Calculated properties

At the HSE06 level, a near-interface V_Ga for Si3N4 on polar-face Al0.25Ga0.75N (3.2 Å from interface 1 toward the Al0.25Ga0.75N bulk, metal-polar (0001) Al0.25Ga0.75N/Si3N4 boundary, bonds to 4 N) (remark: one site in one model; the defect moves or rebonds away from this site; this method missed its lab check) shows an ε_vert(+4→+3) − E_VBM(Al0.25Ga0.75N) of 0.91 eV, a relaxation energy after the vertical transition from charge +4 to +3 of 0.75 eV and a configuration-coordinate difference ΔQ between the +4 and +3 charge states of 1.9 amu^½ Å.